Formula; Space group; Theory; Remark; Formation energy referenced to the Pmm2 phases of TiTaCo2Al4 and TiTaCo2Ni4 [meV per atom]
Ni2Al2Co2TaTi; Cm; r²SCAN; doubtful: it includes the strain energy of another functional's geometry; 14.11